Computed values

compound & space group & system & method & remark & result & measured \\
\hline
alpha-quartz silicon dioxide & - & (0001)-oriented surface, 9.1-Å-thick slab & PBE & doubtful: it includes the strain energy of another functional's geometry & specific surface energy 2.26 J/m^2 & SiO2 (quartz, P3121): mean surface energy = 0.78 J/m² (powder) \\
TiHfN2 & P4/mmm & neutral V_Ti center, biaxially strained by +2% in the (001) plane, supercell of 32 atoms, pure-element chemical potentials & SevenNet-l3i5 (machine-learned potential) & - & formation energy 2.40 eV & - \\